Relaxed structures from a DFT study of the etch step (*Ge)2(*GeCl)GeCl + Cl(g) → (*Ge)2GeCl2 + *GeCl• (Cl• breaking the Ge-Ge dimer bond) on Ge(100)-(2×1), with one Cl on each dimer atom

They can include metastable forms and reference structures, such as a clean host or a free molecule. Learned potentials proposed many of the starting structures, and made any amorphous part.

A slab (Cl9Ge56H16), relaxed in r2SCAN+rVV10 with the first 32 atoms held:
81
Lattice="11.3135 0 0 0 11.3135 0 0 0 27.5" pbc="T T F"
H 3.676 0.848 6.005
H 9.331 0.846 6
H 4.809 1.98 6.005
H 10.467 1.982 6
H 0.846 3.674 6
H 6.505 3.676 6.005
H 1.982 4.811 6
H 7.637 4.809 6.005
H 3.674 6.503 6
H 9.333 6.505 6.005
H 4.811 7.639 6
H 10.465 7.637 6.005
H 0.848 9.333 6.005
H 6.503 9.331 6
H 1.98 10.465 6.005
H 7.639 10.467 6
Ge 2.828 0 6.937
Ge 8.485 0 6.937
Ge 0 2.828 6.937
Ge 5.657 2.828 6.937
Ge 2.828 5.657 6.937
Ge 8.485 5.657 6.937
Ge 0 8.485 6.937
Ge 5.657 8.485 6.937
Ge 1.414 1.414 8.351
Ge 7.071 1.414 8.351
Ge 4.243 4.243 8.351
Ge 9.899 4.243 8.351
Ge 1.414 7.071 8.351
Ge 7.071 7.071 8.351
Ge 4.243 9.899 8.351
Ge 9.899 9.899 8.351
Ge 11.303 0.011 9.767
Ge 2.816 2.841 9.754
Ge 8.518 2.796 9.751
Ge 0.013 5.644 9.754
Ge 5.625 5.689 9.751
Ge 2.839 8.474 9.767
Ge 8.472 8.497 9.754
Ge 5.67 11.301 9.754
Ge 4.229 1.4 11.12
Ge 7.071 4.243 11.064
Ge 9.914 7.085 11.121
Ge 1.415 9.899 11.148
Ge 9.907 1.407 11.249
Ge 1.415 4.242 11.211
Ge 4.236 7.078 11.249
Ge 7.071 9.899 11.211
Ge 5.669 2.841 12.454
Ge 8.473 5.644 12.454
Ge 2.831 0.001 12.551
Ge 11.312 8.483 12.552
Ge 0.038 2.817 12.67
Ge 2.792 5.667 12.67
Ge 5.647 8.521 12.67
Ge 8.497 11.276 12.67
Ge 6.945 1.385 13.949
Ge 9.929 4.368 13.949
Ge 4.214 4.117 13.951
Ge 7.198 7.099 13.951
Ge 1.461 1.374 14.093
Ge 1.37 7.111 14.094
Ge 4.203 9.944 14.095
Ge 9.94 9.854 14.096
Ge 8.418 2.895 15.138
Ge 5.724 5.59 15.14
Ge 2.301 9.012 15.324
Ge 0.53 10.786 15.323
Ge 5.137 0.515 15.361
Ge 3.346 2.306 15.361
Ge 10.8 6.177 15.361
Ge 9.008 7.968 15.362
Cl 7.072 4.242 16.532
Cl 9.415 1.897 16.738
Cl 4.73 6.585 16.743
Cl 5.812 0.077 17.363
Cl 2.909 2.98 17.363
Cl 11.24 5.5 17.362
Cl 8.334 8.407 17.363
Cl 2.59 8.718 17.446
Cl 0.242 11.084 17.444
